Calculated properties

We ran LAK on r2SCAN geometries on an O atom (bonded to 2 Ga and 1 Zn; to 2 Ga and 2 Zn without the defect; 2.65 Å from the defect) at an O vacancy holding one H (charge -1; as H on metal; the missing O was bonded to 2 In, 1 Ga and 1 Zn; nearest metals In at 1.3 Å, In at 2.1 Å, Ga at 2.3 Å, Zn at 2.7 Å and Ga at 3.4 Å) in amorphous InGaZnO4 (cooled at 3 K/ps) (remark: such values missed their lab check; a learned potential made the glass; metals trap two of the electrons, and in HSE06 such forms are almost never as stable as charge +1) and found that its nuclear quadrupole coupling constant C_Q of ¹⁷O is 4.48 MHz.